Zr2Ge (P-62m, no. 189)
functional: LDA
density of states within about 0.2 eV of the Fermi level: 0.706 states/eV per atom

Ti2Mo5 (R-3m, no. 166), (0001) face, 12.7 Å thick layer
functional: rMS-RPBEl
density of states within about 0.2 eV of the Fermi level: 0.897 states/eV per atom